[r2SCAN] ordered Rb0.5K0.5Au [Amm2], (010)-oriented surface, 4.7 Å film: average nearest-neighbor distance ⟨dNN⟩ = 3.068 angstrom, film thickness t from the outermost nuclear positions = 3.586 angstrom, closest atom–atom distance = 2.827 angstrom
[PBEsol] Mn4GaC2As [P-6m2], (11-20)-oriented surface, 7.3 Å film: average nearest-neighbor distance ⟨dNN⟩ = 2.048 angstrom, film thickness t from the outermost nuclear positions = 6.691 angstrom, closest atom–atom distance = 1.850 angstrom